With RPBE-D3//r2SCAN+rVV10, we obtain for atomic Cl adsorbed on α-cristobalite SiO2(101) with 4.9 Si-CH3 per nm² (coverage 0.61 per nm², reacted: on 1 Si, CH3 came loose from the slab, and in the surface 1 Si-C bond opened) (remark: not checked against measurements; other products may be lower) an E_ads for reactive adsorption from the gas phase (negative if exothermic) of -1.05 eV.
With RPBE-D3//r2SCAN+rVV10, we obtain for InMe3 adsorbed on bare Si(100), with buckled dimers (p(2×2)) (coverage 0.85 per nm², reacted: split into InCH3 (on Si) and 2 × CH3 (on Si), 2 In-C bonds opened) (remark: the same calculation in r2SCAN+rVV10 missed its lab check; other products may be lower) an E_ads for reactive adsorption from the gas phase (negative if exothermic) of -4.35 eV.